tetragonal Ba2CuTeSe6 [#87], at 1.5 GPa by DFT (r2SCAN) => dilatation ΔV/V -3.230 %
MoReS2Se2 [P3m1], at 3 GPa by PBE+D3(BJ) => dilatation ΔV/V -4.483 %
trigonal PbCdTe2 [#156], at 1.5 GPa by DFT (LDA) => dilatation ΔV/V -4.098 %
rhombohedral AgPd3Zn4 [#166], at 2 GPa by DFT-PBEsol => dilatation ΔV/V -1.324 %
hexagonal ordered Ge0.5Si0.5C [#187], at 4 GPa by PBE+D3(BJ) => dilatation ΔV/V -8.228 %
rhombohedral Cu3SbSe4 [#160], at 4.5 GPa by DFT-PBE => dilatation ΔV/V -6.572 %
tetragonal GaBP2 [#115], at 15 GPa by DFT-PBEsol => dilatation ΔV/V -9.845 %
rhombohedral manganese selenophosphate [#148], at 4 GPa by rev-vdW-DF2 => dilatation ΔV/V -10.06 %
tetragonal La2AgInSb4 [#115], at 6 GPa by DFT (r2SCAN) => dilatation ΔV/V -9.031 %
rhombohedral Ge2Sc2Te5 [#160], at 0.5 GPa by rev-vdW-DF2 => dilatation ΔV/V -1.595 %
hexagonal W5Mo2N7 [#187], at 2 GPa by DFT (r2SCAN) => dilatation ΔV/V -0.524 %
tetragonal HfNi2Si2 [#139], at 6 GPa by DFT-PBE => dilatation ΔV/V -3.153 %
PbBi2SnO6 [R32], at 7.5 GPa by DFT-PBEsol => dilatation ΔV/V -8.128 %
trigonal CuBiO2 [#156], at 4 GPa by DFT-PBE => dilatation ΔV/V -4.913 %
La2FeAlO6 [P4/mmm], at 3 GPa by DFT-PBE => dilatation ΔV/V -1.503 %
BaSrOSe [P4/mmm], at 4 GPa by DFT-PBE => dilatation ΔV/V -6.959 %
TiMo2ReTe8 [P-6m2], at 3 GPa by rev-vdW-DF2 => dilatation ΔV/V -6.746 %
tetragonal Cu2TlTe2 [#139], at 1 GPa by DFT-PBE => dilatation ΔV/V -2.911 %
rhombohedral PbSc2TiO6 [#155], at 3 GPa by DFT (r2SCAN) => dilatation ΔV/V -2.346 %
Zr2Pd3AlCl2 [I-4m2], at 1 GPa by PBE+D3(BJ) => dilatation ΔV/V -1.871 %
hexagonal ordered Ru2Ge0.5Si0.5 [#187], at 2 GPa by DFT-PBEsol => dilatation ΔV/V -0.758 %
hexagonal TaCr5N6 [#187], at 6 GPa by DFT-PBE => dilatation ΔV/V -1.710 %
trigonal AlB3N2P2 [#156], at 1 GPa by PBE+D3(BJ) => dilatation ΔV/V -0.935 %
tetragonal HfZr2TiO8 [#115], at 4 GPa by DFT-PBEsol => dilatation ΔV/V -1.988 %
trigonal WHfS3Te [#156], at 1 GPa by r²SCAN+D3(BJ) => dilatation ΔV/V -2.467 %
rhombohedral Na2PtO6 [#148], at 1.5 GPa by DFT-PBE => dilatation ΔV/V -2.314 %
tetragonal CaCdHg6S8 [#111], at 4 GPa by DFT-PBE => dilatation ΔV/V -6.700 %
tetragonal CdSnSSe [#123], at 3 GPa by DFT-PBE => dilatation ΔV/V -4.580 %
1T-titanium(IV) selenide [#164], at 6 GPa by r²SCAN+D3(BJ) => dilatation ΔV/V -10.73 %
hexagonal Na2SeO [#187], at 5 GPa by DFT-PBE => dilatation ΔV/V -13.11 %
rhombohedral Zr2NO [#166], at 2.5 GPa by DFT-PBEsol => dilatation ΔV/V -1.063 %
InGa2B3N6 [P3m1], at 3 GPa by DFT-PBE => dilatation ΔV/V -1.442 %